Calculated properties

Compound & System & Functional & Remark & net GPC (Pt, 100 °C) [atoms/nm²] \\
\hline
thermal ALD of Pt on Pt(111) from PtF6, then B2H6 & doses: 10 Pa for 2 s then 100 Pa for 10 s, with 5 s purges & a mean-field microkinetic model on optB88-vdW//rev-vdW-DF2 (worse than guessing on published processes) & this model missed its lab check; depends on steps whose barriers are unknown; saturation is unsure, as dense layers rebuild the surface; no growth of Pt, with solid B favoured; that may be false, as this functional puts deposition too far uphill & 0.00 \\